Computed values

r2SCAN+rVV10 predicts that a polar o-phase (Pca21) ZrO2 (011) film with 8 layers of metal ions and vacuum on both sides (polar axis c, 1×2 cell, with 3 × (OH⁻ added on the positive face and H⁺ added on the negative face) per 76 Å² cell) (remark: not checked against measurements; it may have no barrier to the lower form; only metastable) has an ECN of cation layer 7 from the P+ surface of 6.5 and an ECN of cation layer 8 from the P+ surface of 5.3.